loss of one H atom from adsorbed CH<sub>3</sub>N(CH<sub>3</sub>)CH<sub>2</sub>CHN(CH<sub>3</sub>)CH<sub>3</sub> to the Al/Ni-terminated NiAl(110) surface, leaving CH<sub>3</sub>N(CH<sub>3</sub>)CH<sub>2</sub>CN(CH<sub>3</sub>)CH<sub>3</sub>* and H* | rev-vdW-DF2 (remark: this method missed its lab check) | forward activation barrier from the adsorbed reactant 0.91 eV
B20 RhSi (P213) | RPBE (remark: not checked against measurements) | Drude plasma frequency squared, (ħω_p,D)² 1.93 eV²
gas-phase reaction Co(CO)2(NO)(PH3) → Co(CO)(NO)(PH3) + CO | ωB97M-V//PBE0-D3(BJ) (remark: this method missed its lab check; the functionals disagree widely; spin-contaminated) | bond dissociation enthalpy, ΔH_298 118.2 kJ mol⁻¹ | Gibbs free energy of reaction at 298 K and 1 bar 69 kJ mol⁻¹ | Gibbs free energy of reaction at 500 K and 1 bar 35 kJ mol⁻¹ | Gibbs free energy of reaction at 700 K and 1 bar 1 kJ mol⁻¹
lone Al adatom on Ti-terminated TiN(111) with nothing else adsorbed | r²SCAN+rVV10 (remark: this method missed its lab check on barriers; the program warned about an electronic state; the slab's magnetism may be an artefact) | surface migration energy by the hopping mechanism, easiest direction 0.137 eV
defective WZ AlN ([V<sub>cation</sub>] = 4.17% of cation sites, [V_N] = 4.17% of N sites, mutually compensating), stress-free, Al46N46 cell | DFT (PBEsol) (remark: the same calculation in r2SCAN+rVV10 missed its lab check) | thickness coupling coefficient kt² 8.6 %
non-polar orthorhombic (Pbcn) HfO2 with Dy on 6.25% of the cation sites and compensating vacancies on 1.56% of the O sites, stress-free, one quasi-random Hf30Dy2O63 cell | HSE06 on r²SCAN+rVV10 geometries (remark: not checked against measurements) | relative energy with respect to the ferroelectric Pca2_1 phase 30.4 meV per formula unit
atomic O adsorbed on clean Ag(111), coverage 0.87 per nm² | r²SCAN+rVV10 | net Bader charge of the adsorbate -0.94 e | ΔΦ 0.30 eV | size of the Hirshfeld-partitioned spin moment on the adsorbed species 0.00 μB
Si dangling bond backed by two C and one N near the nitrided SiO<sub>2</sub>/4H-SiC(11-20) interface, 0.6 Å into the 4H-SiC from interface 2, total charge 0, reaction: Si• + H2O → Si-OH + H | HSE06 hybrid DFT (remark: one path at one site in one model; the bonds that change differ from those named; an end point may not be fully relaxed; not checked against measurements) | transition-state energy, E<sub>TS</sub>, with the bare neutral dangling bond and H<sub>2</sub>O in the gas phase as the energy zero 0.89 eV | final-state energy, E<sub>FS</sub>, with the bare neutral dangling bond and H<sub>2</sub>O in the gas phase as the energy zero 0.18 eV